Simulation summary

Formula & Space group & System & Method & Remark & Result \\
\hline
hexagonal Zn4Al3 & P63/m, #176 & neutral point defect Zn_Al, supercell of 28 atoms, under aluminum-rich conditions & MS-PBEl & doubtful: it includes the strain energy of another functional's geometry & defect formation energy -0.15 eV \\
rhombohedral In2Ga2N3As & R3m, #160 & - & LDA & - & density of states within about 0.4 eV of the Fermi level 0.075 states/eV per atom \\
YMn2Pd9 & P4/mmm & - & r²SCAN & not the ground state & density of states within about 0.4 eV of the Fermi level 0.706 states/eV per atom; spin polarisation near the Fermi level -12.91 %; largest spin moment on one atom 4.269 μB \\
rhombohedral LiLuTe2(11-20) surface & R-3m, #166 & slab thickness = 10.5 Å & r2SCAN+SOC & - & ionization energy 4.81 eV \\
monoclinic Hf2Pt3S7Se3 & Cm, #8 & 2D sheet, N = 2 layers & rVV10 & - & cleavage energy 0.41 J/m2 \\
Zr2TiS6 & C2/m & - & rVV10 & doubtful & mean electron mass 0.78 m_e \\
tetragonal W2Mo5 & I4/mmm, #139 & - & r2SCAN+D3(BJ) & - & density of states within about 0.4 eV of the Fermi level 0.538 states/eV per atom \\
monoclinic Hf5Zr2N2 & C2/m, #12 & point defect B_N, 1 out of 8 & MACE-MPA-0 (machine-learned potential) & - & substitution energy 2.87 eV \\
tetragonal Rb2HgSnTe4 & I-42m, #121 & point defect Cs_Rb, 1 out of 8 & PBE0 & - & computed widest gap near the Fermi level 2.136 eV; computed gap between filled and empty levels 2.136 eV \\
Sr3Zr2RuO9 & P4/mmm & - & r2SCAN+D3(BJ)-ATM & - & density of states within about 0.4 eV of the Fermi level 0.132 states/eV per atom; spin polarisation near the Fermi level -82.10 %; largest spin moment on one atom 1.263 μB \\
tetragonal Y3Fe4Ga4 & I-42m, #121 & - & HSE06 & doubtful: the run may have ended in a false, metastable or unconverged electronic or spin state & density of states within about 0.4 eV of the Fermi level 0.464 states/eV per atom; spin polarisation near the Fermi level -31.10 %; largest spin moment on one atom 2.997 μB \\
tetragonal Ba2AuIn3Al4 & P-4m2, #115 & neutral point defect In_Al (site 2 of 3), 30-atom supercell & r2SCAN+D4 & - & density of states within about 0.4 eV of the Fermi level 0.340 states/eV per atom \\